Simulation summary

La2GaAlSi4 [Amm2] | hybrid DFT (HSE06) (remark: doubtful) | energy of mixing ΔE_mix (reference states: La2GaAl5 and La2GaSi5, both in space group Amm2): -8.821 meV/atom